First-principles data

* the gas-phase addition Mo((CH3)3CN)2Cl2 + H2O → Mo((CH3)3CNH)((CH3)3CN)(OH)Cl2: ωB97X-D3(BJ) Hirshfeld charge on Mo in the product 0.77 e